Calculated properties

crystal & space group & system & theory & result \\
\hline
ZnCdMgS$_{3}$ (10-10) surface & P6$_{3}$mc & 3.4 Å film & HSE03 & calculated E$_{g}$ (direct) 2.180 eV \\
LaHBr$_{2}$ & P6$_{3}$/mmc & two-dimensional structure, 1 layer & HSEsol & calculated E$_{g}$ (direct) 5.221 eV \\
TlRbI$_{2}$ (11-20) surface & R3m & 12.3 Å film & HISS & calculated E$_{g}$ (direct) 3.811 eV \\
AuCsSe$_{3}$ (001) surface & C2/c & 3.5 Å film & HISS+SOC & calculated E$_{g}$ (direct) 3.243 eV \\
PdPt$_{3}$Se$_{8}$ & R-3m & two-dimensional structure, 2 layers & rVV10 & calculated E$_{g}$ (direct) 0.616 eV \\
ZnMgTe$_{2}$ (110) surface & I-42d & 6.7 Å film & DFT (r2SCAN) & calculated E$_{g}$ (direct) 2.492 eV \\
Al6AsSb5 & C2 & (100) surface, 6.4 Å film & mBEEF & calculated E$_{g}$ (direct) 0.463 eV \\
K$_{2}$CsAsO$_{4}$ (100) surface & I-42m & 6.4 Å film & HSE03 & calculated E$_{g}$ (direct) 4.111 eV \\
SnZn$_{2}$SiAs$_{4}$ (100) surface & I-42m & 5.7 Å film & DFT (PBEsol) & calculated E$_{g}$ (direct) 0.458 eV \\
RuMo$_{2}$Te$_{4}$ (010) surface & P-1 & 13.9 Å film & SCAN+rVV10 & calculated E$_{g}$ (direct) 0.389 eV \\
BiInCsH (11-20) surface & P3m1 & 9.5 Å film & MVS & calculated E$_{g}$ (direct) 1.778 eV \\
Ga3TeSeS & Cm & - & HISS+SOC & calculated E$_{g}$ (direct) 2.050 eV; hole effective mass (harmonic mean over directions) 0.391 m₀ \\